1. wurtzite GaN (P63mc), Cr on Ga's site, charge +1, 2 unpaired electrons, no free-carrier scattering, 1e20 defects/cm³: PBEsol (partly with r2SCAN force constants) + T-matrix and Boltzmann transport (remark: the same calculation in r2SCAN missed its lab check on dopants that give free carriers; the defect's scattering is probably a little low; leaves out scattering by the defect's spin or reorientation; the change in the bonds probably reaches beyond the atoms calculated; from a small supercell, whose images affect the defect strongly) κ_lat perpendicular to c at room temperature 178 W m-1 K-1, κ_ph(300 K) along c 173 W m-1 K-1
2. 4H-SiC, iron interstitial, 4H host, orientation-averaged, defect in the -2 charge state, scattering by free electrons and holes omitted: r2SCAN + T-matrix and Boltzmann transport (remark: this method missed its lab check on dopants that give free carriers; the defect's scattering is probably a little low; rough, as it's largely extrapolated to long waves) k_L (300 K, defect conc. 1e21 cm⁻³) 78.0 W m-1 K-1
3. Si, molybdenum interstitial, uncharged: HSE06 (partly with r2SCAN force constants) + T-matrix and Boltzmann transport (remark: the same calculation in r2SCAN missed its lab check; rough, as it's largely extrapolated to long waves; from a small supercell, whose images affect the defect strongly) k_L (300 K, defect conc. 1e21 cm⁻³) 24.5 W m-1 K-1
4. C (Fd-3m, no. 227), substitutional hydrogen impurity, 1×10²⁰ cm⁻³ neutral defects, each with 1 unpaired electron and hydrogen relaxed off-center: PBEsol (partly with r2SCAN force constants) + T-matrix and Boltzmann transport (remark: the same calculation in r2SCAN missed its lab check; leaves out scattering by the defect's spin or reorientation; from a small supercell, whose images affect the defect strongly) lattice thermal conductivity κ_L at room temperature in the mass-only approximation for defect scattering 1650 W m-1 K-1, phonon thermal conductivity at room temperature with defect-induced force-constant changes but no mass difference 501 W m-1 K-1
5. rutile GeO2 (P42/mnm), F on O's site, charge +1, no free-carrier scattering, 1e20 defects/cm³, averaged over directions: PBEsol (partly with r2SCAN force constants) + T-matrix and Boltzmann transport (remark: the same calculation in r2SCAN missed its lab check on dopants that give free carriers) lattice thermal conductivity κ_L at room temperature in the mass-only approximation for defect scattering 44.8 W m-1 K-1
6. Ge, substitutional oxygen impurity, 1×10²⁰ cm⁻³ neutral defects, O displaced from the lattice site after relaxation: r2SCAN + T-matrix and Boltzmann transport (remark: this method missed its lab check; rough, as an atom is too loosely held to be harmonic; sensitive to a small gap between the defect's levels) lattice thermal conductivity κ_L at room temperature in the mass-only approximation for defect scattering 52.5 W m-1 K-1, phonon thermal conductivity at room temperature with defect-induced force-constant changes but no mass difference 21.8 W m-1 K-1
7. alpha-Al2O3, nickel substitutional on aluminum, isotropic average, -1 charge state, 2 unpaired spins, electron-phonon scattering not included: r2SCAN + T-matrix and Boltzmann transport (remark: this method missed its lab check on dopants that give free carriers; the defect's scattering is probably a little low; leaves out scattering by the defect's spin or reorientation) phonon thermal conductivity at room temperature and a defect density of 1 × 10¹⁷ cm⁻³ 39.5 W m-1 K-1, κ_L at room temperature with 1 × 10¹⁸ defects/cm³ 39.4 W m-1 K-1, lattice thermal conductivity (LTC) with 1 × 10^19 defects/cm^3 at room temperature 38.7 W m-1 K-1, lattice thermal conductivity at room temperature for a defect concentration of 1 × 10²⁰ cm⁻³ 33.8 W m-1 K-1, k_L (300 K, defect conc. 1e21 cm⁻³) 21.3 W m-1 K-1
8. beta-Si3N4, arsenic substitutional on silicon, defect charge -1, off-center As resembling an interstitial next to a vacancy, scattering by free carriers excluded, mean over crystal directions: r2SCAN + T-matrix and Boltzmann transport (remark: this method missed its lab check on dopants that give free carriers; the defect's scattering is probably a little low; may not be converged in the phonon mesh; this method makes the pure crystal's conductivity far too high) phonon thermal conductivity at room temperature and a defect density of 1 × 10¹⁷ cm⁻³ 204 W m-1 K-1, κ_L at room temperature with 1 × 10¹⁸ defects/cm³ 199 W m-1 K-1, lattice thermal conductivity (LTC) with 1 × 10^19 defects/cm^3 at room temperature 163 W m-1 K-1, lattice thermal conductivity at room temperature for a defect concentration of 1 × 10²⁰ cm⁻³ 82.3 W m-1 K-1, k_L (300 K, defect conc. 1e21 cm⁻³) 31.2 W m-1 K-1
9. beta-Ga2O3, iron interstitial, isotropic average, +1 charge state, 3 unpaired spins, electron-phonon scattering not included: PBEsol (partly with r2SCAN force constants) + T-matrix and Boltzmann transport (remark: the same calculation in r2SCAN missed its lab check on dopants that give free carriers; the defect's scattering is probably a little low; leaves out scattering by the defect's spin or reorientation; rough, as an atom is too loosely held to be harmonic) phonon thermal conductivity at room temperature and a defect density of 1 × 10¹⁷ cm⁻³ 17.0 W m-1 K-1, κ_L at room temperature with 1 × 10¹⁸ defects/cm³ 16.9 W m-1 K-1, lattice thermal conductivity (LTC) with 1 × 10^19 defects/cm^3 at room temperature 16.2 W m-1 K-1, lattice thermal conductivity at room temperature for a defect concentration of 1 × 10²⁰ cm⁻³ 12.8 W m-1 K-1, k_L (300 K, defect conc. 1e21 cm⁻³) 6.05 W m-1 K-1
10. GaInZnO4 (R3m, no. 160), gold substitutional on zinc, ordered approximant, net defect charge +1 e, 1×10²⁶ defects/m³, e-ph scattering omitted: PBEsol (partly with r2SCAN force constants) + T-matrix and Boltzmann transport (remark: the same calculation in r2SCAN missed its lab check on dopants that give free carriers; the defect's scattering is probably a little low; the real, disordered material conducts heat much less well) κ_lat perpendicular to c at room temperature 17.3 W m-1 K-1, κ_ph(300 K) along c 14.5 W m-1 K-1
11. bixbyite In2O3, magnesium substitutional on indium, In(C2) site, q = +1, without phonon-carrier scattering, n_def = 1e20 cm⁻³: HSE06 (partly with r2SCAN force constants) + T-matrix and Boltzmann transport (remark: the same calculation in r2SCAN missed its lab check on dopants that give free carriers; the defect's scattering is probably a little low) LTC at room temperature with a 20 nm boundary MFP 3.37 W m-1 K-1, LTC at room temperature with a 100 nm boundary MFP 5.39 W m-1 K-1, LTC at room temperature with a 1000 nm boundary MFP 8.92 W m-1 K-1
12. ZnO, cadmium substitutional on zinc, uncharged defects at 1E20/cm3, mean over crystal directions: r2SCAN + T-matrix and Boltzmann transport (remark: this method missed its lab check) lattice thermal conductivity κ_L at room temperature in the mass-only approximation for defect scattering 41.7 W m-1 K-1, phonon thermal conductivity at room temperature with defect-induced force-constant changes but no mass difference 40.5 W m-1 K-1
13. zinc-blende GeSi, lanthanum substitutional on germanium, ordered structure, charge state -1, off-center La resembling an interstitial–vacancy pair, free-carrier scattering neglected: HSE06 (partly with r2SCAN force constants) + T-matrix and Boltzmann transport (remark: the same calculation in r2SCAN missed its lab check on dopants that give free carriers; rough, as it's largely extrapolated to long waves; from a small supercell, whose images affect the defect strongly; the real, disordered material conducts heat much less well; rough, as an atom is too loosely held to be harmonic) k_L (300 K, defect conc. 1e21 cm⁻³) 6.86 W m-1 K-1
14. InP, bismuth substitutional on phosphorus, uncharged defects, concentration 1×10^20 cm^-3: PBEsol (partly with r2SCAN force constants) + T-matrix and Boltzmann transport (remark: the same calculation in r2SCAN missed its lab check) lattice thermal conductivity κ_L at room temperature in the mass-only approximation for defect scattering 20.1 W m-1 K-1, phonon thermal conductivity at room temperature with defect-induced force-constant changes but no mass difference 28.3 W m-1 K-1
15. monoclinic ZrO2 (P21/c), Sb on Zr's site, charge +1, no free-carrier scattering, 1e20 defects/cm³, averaged over directions: PBEsol (partly with r2SCAN force constants) + T-matrix and Boltzmann transport (remark: the same calculation in r2SCAN missed its lab check on dopants that give free carriers; the defect's scattering is probably a little low; the host's anharmonic force constants fit less well than usual) phonon thermal conductivity at room temperature with defect-induced force-constant changes but no mass difference 9.04 W m-1 K-1
16. AlN, phosphorus substitutional on nitrogen, uncharged defects at 1E20/cm3, mean over crystal directions: PBEsol (partly with r2SCAN force constants) + T-matrix and Boltzmann transport (remark: the same calculation in r2SCAN missed its lab check) lattice thermal conductivity κ_L at room temperature in the mass-only approximation for defect scattering 266 W m-1 K-1, phonon thermal conductivity at room temperature with defect-induced force-constant changes but no mass difference 183 W m-1 K-1
17. MgO, carbon interstitial, defect conc. 1E20/cm³, zero charge, 2 unpaired e⁻: PBEsol (partly with r2SCAN force constants) + T-matrix and Boltzmann transport (remark: the same calculation in r2SCAN missed its lab check; leaves out scattering by the defect's spin or reorientation) lattice thermal conductivity κ_L at room temperature with the defect modeled as a massless force-constant perturbation 38.4 W m-1 K-1
18. AlAs, aluminum monovacancy (V_Al), 1×10²⁰ cm⁻³ of defects in the -3 charge state, neglecting phonon-carrier scattering: HSE06 (partly with r2SCAN force constants) + T-matrix and Boltzmann transport (remark: the same calculation in r2SCAN missed its lab check on dopants that give free carriers; the defect's scattering is probably a little low; the change in the bonds probably reaches beyond the atoms calculated; a lower structure may have been missed; this charge state may not be the stable one) LTC at room temperature with a 20 nm boundary MFP 6.07 W m-1 K-1, LTC at room temperature with a 100 nm boundary MFP 11.1 W m-1 K-1, LTC at room temperature with a 1000 nm boundary MFP 18.5 W m-1 K-1
19. zinc-blende GaP (F-43m), Mo on Ga's site, charge -1, no free-carrier scattering: HSE06 (partly with r2SCAN force constants) + T-matrix and Boltzmann transport (remark: the same calculation in r2SCAN missed its lab check on dopants that give free carriers; the defect's scattering is probably a little low; from a small supercell, whose images affect the defect strongly) phonon thermal conductivity at room temperature and a defect density of 1 × 10¹⁷ cm⁻³ 114 W m-1 K-1, κ_L at room temperature with 1 × 10¹⁸ defects/cm³ 113 W m-1 K-1, lattice thermal conductivity (LTC) with 1 × 10^19 defects/cm^3 at room temperature 109 W m-1 K-1, lattice thermal conductivity at room temperature for a defect concentration of 1 × 10²⁰ cm⁻³ 84.9 W m-1 K-1, k_L (300 K, defect conc. 1e21 cm⁻³) 40.6 W m-1 K-1
20. tetragonal rutile SnO2, aluminum substitutional on tin, defect charge -1, conc. 1E20 cm-3, w/o free-carrier scattering, directional avg.: r2SCAN + T-matrix and Boltzmann transport (remark: this method missed its lab check on dopants that give free carriers; the defect's scattering is probably a little low) LTC at room temperature with a 20 nm boundary MFP 10.5 W m-1 K-1, LTC at room temperature with a 100 nm boundary MFP 19.4 W m-1 K-1, LTC at room temperature with a 1000 nm boundary MFP 30.4 W m-1 K-1
21. bromellite (BeO), sulfur substitutional on oxygen, uncharged defects at 1E20/cm3, mean over crystal directions: HSE06 (partly with r2SCAN force constants) + T-matrix and Boltzmann transport (remark: the same calculation in r2SCAN missed its lab check) LTC at room temperature with a 20 nm boundary MFP 46.9 W m-1 K-1, LTC at room temperature with a 100 nm boundary MFP 107 W m-1 K-1, LTC at room temperature with a 1000 nm boundary MFP 178 W m-1 K-1
22. zinc-blende BP, yttrium substitutional on boron, uncharged defect, yttrium relaxed away from the ideal site: HSE06 (partly with r2SCAN force constants) + T-matrix and Boltzmann transport (remark: the same calculation in r2SCAN missed its lab check; may not be converged in the phonon mesh; rough, as it's largely extrapolated to long waves; from a small supercell, whose images affect the defect strongly) k_L (300 K, defect conc. 1e21 cm⁻³) 34.3 W m-1 K-1
23. zinc-blende InAs (F-43m), Hf on In's site, charge +1, no free-carrier scattering, 1e20 defects/cm³: r2SCAN + T-matrix and Boltzmann transport (remark: this method missed its lab check on dopants that give free carriers; the defect's scattering is probably a little low; the host's gap nearly or wholly closes in this functional) phonon thermal conductivity at room temperature with defect-induced force-constant changes but no mass difference 16.9 W m-1 K-1
24. cubic BN, chromium substitutional on boron, charge state +1, 2 unpaired electrons, free-carrier scattering neglected, defect concentration 1 × 10²⁰ cm⁻³: PBEsol (partly with r2SCAN force constants) + T-matrix and Boltzmann transport (remark: the same calculation in r2SCAN missed its lab check on dopants that give free carriers; the defect's scattering is probably a little low; leaves out scattering by the defect's spin or reorientation; from a small supercell, whose images affect the defect strongly) LTC at room temperature with a 20 nm boundary MFP 58.1 W m-1 K-1, LTC at room temperature with a 100 nm boundary MFP 141 W m-1 K-1, LTC at room temperature with a 1000 nm boundary MFP 241 W m-1 K-1